| formula | system | theory | remark | result |
|---|---|---|---|---|
| rutile TiO2 with 1 Ga for Ti and 1 Cl for O in 16 formula units | lowest arrangement found, stress-free, space group Cm | DD-PBE0 on r2SCAN+rVV10 geometries | not checked against measurements; the rutile cell can't hold a distortion that may lower it | calculated VBM–CBM gap 3.22 eV |
| zinc blende AlN with Fe on 8.33% of the cation sites | stress-free, one quasi-random Al44Fe4N48 cell | HSE06 on r2SCAN+rVV10 geometries | this method missed its lab check | calculated VBM–CBM gap (counting any defect levels) 2.45 eV |
| wurtzite ZnO doped with 25% Ca on the cation sites | (0001) film at +2% biaxial strain, one quasi-random Zn36Ca12O48 cell | HSE06 on r2SCAN+rVV10 geometries | this method missed its lab check | calculated VBM–CBM gap (counting any defect levels) 3.10 eV |
| zinc blende GaN co-doped with 4.17% Be and 4.17% Hf on the cation sites | stress-free, one quasi-random Ga44Be2Hf2N48 cell | GGA-PBEsol | the same calculation in HSE06 missed its lab check | calculated VBM–CBM gap (counting any defect levels) 1.75 eV |